NbPtS2Se2 [P-6m2] by r²SCAN+D3(BJ) => ΔEf -0.60 eV atom⁻¹
monoclinic Sn₅Si₇ [Cm] by HSE06@PBE => calculated band gap 0.72 eV
rhombohedral ReLi₂Cl₆ [R3̄] by DFT-LDA (remark: not the ground state; without LO-TO splitting) => highest-frequency Γ mode without LO–TO splitting 365 cm^-1
hexagonal W₃MoTe₈ [P6̄m2], -1.2% uniaxial strain along [11-20] by GGA-PBEsol => harmonic average of the effective mass of holes over crystal directions 0.511 m₀
rhombohedral Ga₆P₅As [R3] by GFN1-xTB (tight binding) => modulus of rigidity (Hill average) 37.62 GPa, Young's modulus (Voigt–Reuss–Hill average) 95.06 GPa, C11 121.7 GPa, C12 45.28 GPa, C13 31.63 GPa, C33 142.4 GPa
La3Mg [Pm-3m] by DFT-LDA => volume per atom 31.9 Å^3/atom
tetragonal SrAl₂HfO₆ [P4/mmm] by GGA-PBE => calculated band gap 2.24 eV
GeSnBr2I2 [R3m], +1.2% uniaxial strain along [1-100] by rev-vdW-DF2 => calculated minimum direct band gap 1.719 eV
Ca2ZrPbO6 [P4/mmm] by GGA-PBEsol (remark: doubtful) => harmonic average of the effective mass of holes over crystal directions 0.627 m₀
monoclinic TaNbO₅ [P2₁/m], +1.12% shear strain between [010] and [100] by SevenNet-l3i5 (machine-learned potential) => total energy per atom referenced to zero strain 0.283 meV per atom, stress in shear 0.563 GPa
orthorhombic CoAuSi₂ [Pmn2₁] by GGA-PBE => volume per atom 14.3 Å^3/atom
monoclinic HfVS₄ [C2/m], no spin by DFT-LDA (remark: doubtful: it includes the strain energy of another functional's geometry) => relative energy vs. FM start -31.78 meV per V atom